DFT results

chlorinated m-HfO2(-111), Cl areal density 9.2 × 10¹⁴ cm⁻², top Hf atom (originally bonded to 4 O and 3 Cl) carrying 1 NMe2 (the surface has 1 Cl fewer), 1.31 nm² cell by r2SCAN+rVV10 (remark: includes the strain of a crowded layer) -> Bader charge of the Hf atom 2.47 e, total Bader charge of the ligands -0.42 e, outward displacement of the Hf atom 2.52 Å, length of the Hf atom's shortest bond to the surface 2.08 Å, number of the Hf atom's remaining bonds to the surface 4